{"compound": "an O vacancy with added N near the interface of amorphous Al2O3 on bixbyite In2O3(001)", "system": "4.7 Å into the bixbyite In2O3 from interface 1", "method": "HISS", "remark": "one site in one model; a metastable level in HSE06; the same calculation in HSE06 missed its lab check", "+3/+2 transition level above the VBM of bixbyite In2O3 [eV]": 1.83}